Simulation summary

barium indium oxide (BaIn2O4) [Fd-3m]
functional: r2SCAN+D3(BJ)
enthalpy of formation: -2.15 eV/atom

lanthanum indium oxide (La4In2O) [I4/mmm]
functional: hybrid DFT (HSE06)
N(E) within ~0.2 eV of E_F: 0.404 states/eV per atom
arithmetic mean of the Voigt and Reuss shear moduli: 29.14 GPa
E_Hill: 74.60 GPa
single-crystal elastic constant C11: 111.8 GPa
single-crystal elastic constant C12: 39.15 GPa
single-crystal elastic constant C13: 33.39 GPa